DFT-PBEsol predicts that Si self-diffusion along the Σ11 (113)[1-10] symmetric tilt grain boundary in diamond-cubic Si (charge state 0) (remark: not checked against measurements) has a formation energy of the Si self-interstitial of 1.94 eV.